## S-substitutional H in freestanding ML 1T-ZrS₂
rev-vdW-DF2 results
q at EF = E_VBM + Eg/2: 1 e

## Ga(iPr)3 adsorbed on hydroxylated α-Al2O3(0001), with 15.3 bridging OH per nm², coverage 0.73 per nm², intact
rev-vdW-DF2//r2SCAN+rVV10 results
remark: not checked against measurements
Ead (negative values indicate attraction to the surface): -0.88 eV

## amorphous InGaZnO_x (In/Ga/Zn molar ratio 1/3/6), O atom (bonded to 4 Zn; 3.16 Å from the defect) at an O vacancy holding one H (charge -1; as H on metal; the missing O was bonded to 1 Ga and 3 Zn; nearest metals Ga at 1.8 Å, Zn at 1.9 Å, Zn at 2.2 Å, Zn at 2.6 Å and Zn at 3.3 Å)
LAK on r2SCAN geometries results
remark: such values missed their lab check; a learned potential made the glass; metals trap two of the electrons, and in HSE06 such forms are almost never as stable as charge +1; the sign means little, as η is near 1
nuclear quadrupole coupling constant C_Q of ¹⁷O: 2.16 MHz

## Si(110), with one H on each top Si atom, etch step (*Si)(*SiH)SiCl2 → the surface without it + SiCl2(g) (SiCl2 leaving; once the site has reacted with 1 HCl), 1.25 nm² cell
transition-state theory on HSE06-D3(BJ)//r2SCAN+rVV10 with a ωB97M-V cluster correction results
remark: r2SCAN+rVV10 missed its lab check on barriers
log10 of the first-order rate constant (s⁻¹) for crossing the reaction barrier at 25 °C: -19.1
log10 of the first-order rate constant (s⁻¹) for crossing the reaction barrier at 250 °C: -4.8
log10 of the first-order rate constant (s⁻¹) for crossing the reaction barrier at 600 °C: 2.7

## A15 GaMo₃, r2SCAN structure
HSE results
ρ₀ × λ, isotropic constant electron mean free path: 13.1 ×10⁻¹⁶ Ω m²

## surface Si vacancy on Si-terminated CaSi₂(0001) (R3̄m phase), ideal cut, lowest-energy termination
r²SCAN results
remark: not checked against measurements; this ideal face wouldn't be stable in equilibrium
Vineyard effective frequency: 77 THz
imaginary-mode frequency magnitude νi at the TS: 3.9 THz

## gas-phase dissociation Hacnac⁻ → CH3NHC(CH)CH3⁻ + CH3CO, parent molecule: 4-methylamino-3-penten-2-one
ωB97M-V//ωB97X-D3(BJ) results
remark: not checked against measurements; more diffuse functions might bind the anion more; the ion is at best metastable; a dipole-bound anion wouldn't show in this basis
energy change on dissociation at 0 K: 3.35 eV

## gaseous HfCl3(NCO), name: trichloro(isocyanato)hafnium
B2GP-PLYP-D3(BJ)//ωB97X-D3(BJ) results
remark: not checked against measurements
vertical ionization energy: 11.61 eV
adiabatic IP: 11.19 eV
EA_v: 0.45 eV
adiabatic electron affinity Eea: 1.11 eV
E(neutral) − E(anion) at the anion's equilibrium geometry: 2.33 eV

## gaseous CrOCl3⁺, singlet, cation of: trichlorooxochromium
ωB97X-D3(BJ) results
ZPVE: 0.249 eV
ω_min (harmonic): 159 cm^-1
highest harmonic vibrational frequency: 1236 cm^-1

## one additional H atom incorporated in an amorphous Ta₅₀N₃₂O₁₈ matrix, in one cell, at the highest saddle of the easiest endless path, with nearby atoms Ta 1.86, Ta 1.93, Ta 1.96 Å away, without zero-point energy
r²SCAN results
remark: not checked against measurements; for H in metallic glasses such barriers are mostly above the measured ones; a learned potential made the glass
Ea for permeation from H₂(g) per atom: 0.58 eV
diffusion activation energy: 1.26 eV

## MoNCl₂* → MoCl₂* + N* on the Mo/N-terminated β-Mo₂N(001) surface
optB88-vdW//rev-vdW-DF2 results
remark: the same calculation in rev-vdW-DF2 missed its lab check; the saddle has no imaginary mode on a rigid slab; an earlier saddle may be higher
intrinsic activation energy of the surface step, from the adsorbed reactant: 1.21 eV

## HfSiO₄ (hafnium silicate) (I4₁/amd, tetragonal), v(Si), charge +1, spin 3/2, about Cs symmetry, nucleus: O with 1 Si at 1.78 Å and 2 Hf at 2.20 to 2.29 Å, 4.59 Å from the atom with the most spin, mean of 2 alike
PBEsol on HSE06 geometries results
remark: this charge is never the stable one; a lower, rearranged state exists; the state is in doubt; the ground state is unsure
¹⁷O hyperfine coupling (Axx + Ayy + Azz)/3: -11.7 MHz
uniaxial hyperfine constant b of the oxygen-17 nucleus (A∥ = a + 2b): -21.5 MHz
¹⁷O CQ: -5.14 MHz
atomic spin population (Voronoi partitioning): 0.422 electrons

## amorphous InGaZnO_x (In/Ga/Zn molar ratio 2/2/1), 12 O atoms (those within 4 Å of the defect) at interstitial H (charge -1; as H on metal; nearest metals In at 2.0 Å, Ga at 2.1 Å, In at 2.2 Å, Ga at 2.6 Å and Ga at 3.0 Å)
r²SCAN results
remark: not checked against measurements; a learned potential made the glass; usually not the lowest form at this charge; without the cell's charged background, about 0.2 eV higher per unit of positive charge
initial-state ⟨EB(defect) − EB(no defect)⟩ for the O 1s level of the same atoms: -0.17 eV

## reaction chd* → cyclo[CH2CHCHCHCHCH]* + H* on Ru(0001) precovered with 1.9 (EtCp) per nm², 1.59 nm² cell, chd: 1,3-cyclohexadiene
harmonic transition-state theory on rev-vdW-DF2 results
remark: this method missed its lab check on clean surfaces' barriers; may be too fast, as any rise to the separated fragments isn't counted
log10 k_fwd (s⁻¹) at 200 °C: 11.1
log10 k_fwd (s⁻¹) at 300 °C: 11.4
log10 k_fwd (s⁻¹) at 400 °C: 11.6

## gas-phase reaction Mg(iPr)Cl → MgCl + iPr
CCSD(T)//PBE0-D3(BJ) results
remark: not checked against measurements
bond dissociation energy at 298 K (as an enthalpy): 217.9 kJ mol⁻¹

## an O vacancy with added N near the interface of amorphous Al2O3 on amorphous InGa3Zn2O8, 1.1 Å into the amorphous InGa3Zn2O8 from interface 1
r²SCAN results
remark: one site in one model; a lower structure may be missing; not checked against measurements
energy released on binding a free N atom, with the Fermi level at the conduction-band minimum of amorphous InGa₃Zn₂O₈: 3.96 eV

## SiCl3F adsorbed on Si-terminated NbSi2(10-12)
detailed balance with unit sticking on optB88-vdW//rev-vdW-DF2 results
remark: the same calculation in rev-vdW-DF2 missed its lab check on binding energies
log10 of the desorption rate constant in s⁻¹ at 200 °C: 11.4
log10 of the desorption rate constant in s⁻¹ at 300 °C: 12.1
log10 of the desorption rate constant in s⁻¹ at 400 °C: 12.6

## rutile tin dioxide (P4₂/mnm, tetragonal), Bi(Sn), charge -1
r²SCAN results
2-atom average of the O net atomic charge (Bader) at 2.2 Å from the defect center: -1.27 e
4-atom average of the O net atomic charge (Bader) at 2.3 Å from the defect center: -1.28 e
2-atom average of the Sn net atomic charge (Bader) at 3.3 Å from the defect center: 2.58 e
4-atom average of the O net atomic charge (Bader) at 3.6 Å from the defect center: -1.29 e
3-atom average of the Sn net atomic charge (Bader) at 3.8 Å from the defect center: 2.57 e

## Hf(NMe2)4 adsorbed on hydroxylated hexagonal La2O3(0001), with 10.0 OH per nm², coverage 0.83 per nm², intact
r2SCAN+rVV10 results
remark: one of several forms of this termination; the surface is metastable, as it has a lower form
Bader charge on the adsorbate (net, positive for electron loss): -0.07 e
adsorption-induced vacuum level shift: 1.03 eV

## amorphous In-Zn mixed oxide with a molar In-to-Zn ratio of 1:3, O atom (bonded to 2 In and 2 Zn; 3.01 Å from the defect) at an O vacancy holding one H (charge +1; as H on metal; the missing O was bonded to 2 In and 2 Zn; nearest metals Zn at 1.8 Å, In at 2.2 Å, In at 2.4 Å, Zn at 2.6 Å and Zn at 3.0 Å)
LAK on r2SCAN geometries results
remark: such values missed their lab check; a learned potential made the glass; the sign means little, as η is near 1
nuclear quadrupole coupling constant C_Q of ¹⁷O: -1.41 MHz

## P on Ta's site in amorphous TaN, mean over sites
RPBE on r2SCAN geometries results
remark: not checked against measurements; a learned potential made the glass; some hops don't start from their lowest state; sites were chosen for an easy hop of the host's atom
activation barrier for a jump into an adjacent vacant Ta site: 0.58 eV

## adsorbed HCl on Al-terminated RuAl(100)
RPBE//rev-vdW-DF2 results
remark: the same calculation in rev-vdW-DF2 missed its lab check
adsorption energy, with more negative values meaning stronger binding: -0.05 eV

## InEt3 adsorbed on hydroxylated wurtzite ZnO(10-10), with 3.0 terminal OH, 3.0 bridging OH and 3.0 H2O per nm², coverage 0.75 per nm², intact
HSE06-D3//r2SCAN+rVV10 results
remark: not checked against measurements
Ead (negative values indicate attraction to the surface): -1.20 eV

## Co–acac bond cleavage in Co(acac)2 adsorbed on Co(0001) yielding surface-bound Co(acac) and acac fragments, acac: acetylacetonate
harmonic transition-state theory on RPBE//rev-vdW-DF2 results
remark: it probably has a faster way to split; only an estimate, as no saddle converged; the reactant is unbound in this method, so this means little
log10 k_fwd (s⁻¹) at 200 °C: -2.4
log10 k_fwd (s⁻¹) at 300 °C: 0.2
log10 k_fwd (s⁻¹) at 400 °C: 2.0

## reaction 2 MoO2Br2(g) + SiH(CH3)3(g) → Mo(s) + MoOBr2(g) + SiBr2(g) + 3 CO(g) + 5 H2(g)
CCSD(T) with measured sublimation enthalpies results
ΔH(298 K) of reaction: 6.48 eV

## single Hf-for-Ti substitution 1.3 Å under the terminating Al plane of Al₃Ti(110)
r2SCAN+rVV10 on rescaled rev-vdW-DF2 geometries results
remark: the same calculation in rev-vdW-DF2 missed its lab check on pure metals
reaction energy ΔE for host + Hf(s) → Hf-substituted host + Ti(s): 0.13 eV

## reaction Ir(cyclo[CH2CHCHCHCHCH])(MeCp)* → Ir(MeCp)* + cyclo[CH2CHCHCHCHCH]* on Ir(211)
r2SCAN+rVV10//rev-vdW-DF2 results
remark: the same calculation in rev-vdW-DF2 missed its lab check; a pose with a barely broken bond is lower; an earlier saddle may be higher; the top lies below the separated reactants or products
intrinsic activation energy of the surface step, from the adsorbed reactant: -0.07 eV

## amorphous InGaZnO_x (In/Ga/Zn molar ratio 2/3/1), O atom (bonded to 3 Ga at 1.85 to 1.93 Å), defect-free, quenched sample 2
HSE06 on r2SCAN geometries results
remark: such values missed their lab check; a learned potential made the glass
nuclear quadrupole coupling constant C_Q of ¹⁷O: 4.92 MHz

## clean W(110) vs. a-Si₃N₄ bearing 4.3 NH₂/nm² and 4.3 NH/nm², initial uptake of HfCl4 after the inhibitor (dimethylamino)dimethyl(octyl)silane (100 Pa; a full layer wherever it stays), precursor at 10 Pa
transition-state theory on rev-vdW-DF2//r2SCAN+rVV10 (no better than guessing on published processes) results
remark: this method missed its lab check on sticking probabilities; first steps on ideal surfaces, not a film's selectivity; one patch of a glass that a learned potential made; the slab has a lower form; this approach missed its lab check on selectivity; uptake on Si3N4 may be too high; uptake on W(110) is rough
decadic logarithm of the uptake rate ratio r(W(110))/r(Si₃N₄) at 150 °C: -7.3
decadic logarithm of the uptake rate ratio r(W(110))/r(Si₃N₄) at 250 °C: -7.0

## gas-phase dissociative electron attachment e⁻ + Si(NMe2)(OEt) → Si(OEt) + NMe2⁻
PBE0-D3(BJ)//ωB97X-D3(BJ) results
remark: not checked against measurements
reaction threshold energy from thermochemistry at 0 K: 3.41 eV

## self-trapped holes (a peroxide at charge +2) in amorphous In-Ga-Zn oxide (In:Ga:Zn = 4:2:3), on atoms within a few Å of an O site at the top of the valence band, originally bonded to Zn at 1.90 Å, In at 2.04 Å, In at 2.17 Å, Fermi level at the conduction band minimum, against the perfect film
r²SCAN results
remark: a learned potential made the glass; not checked against measurements, and a related check on crystals missed; a single hole may be bound too weakly; one site in one model; the holes would rather be in the valence band
defect formation energy E^f[X^q] for q = +1: 1.13 eV

## amorphous InGaZnO4, O atom (neighbours Zn at 1.97 Å (which has 4 O), Zn at 2.05 Å (4 O), Zn at 2.06 Å (5 O), In at 2.09 Å (5 O)), defect-free, quenched sample 1, 1 eV broadening, energy scale calibrated to ZnO's measured peak
r2SCAN with a full core hole results
remark: not checked against measurements; a learned potential made the glass
peak absorption cross section at the oxygen K edge (1st peak out of 3): 1.26 Mb
absolute height of the 2nd of 3 peaks in the oxygen K-edge absorption spectrum: 0.89 Mb
σ_peak (O K-edge XAS, peak 3 of 3): 0.45 Mb